## amorphous InGaZnO$_4$, O atom (bonded to 1 In and 2 Ga at 1.86 to 2.21 Å), quenched sample no. 8, free of defects
HSE06 on r2SCAN geometries results
remark: such values missed their lab check; a learned potential made the glass
¹⁷O quadrupolar coupling constant C_Q: -3.59 MHz

## amorphous SiO2 with 4.1 OH per nm², reaction O-H* + Si(NCO)4 → O-Si(NCO)3* + HNCO, 1.45 nm² cell, gas at 10 Pa
transition-state theory on r2SCAN+rVV10 results
remark: this method missed its lab check on sticking probabilities; one patch of a glass that a learned potential made; the slab has a lower form
common logarithm of the rate coefficient for the reverse process (per second) at 250 °C: 0.6
log10 γ (γ = reaction probability per collision) at 250 °C: -9.5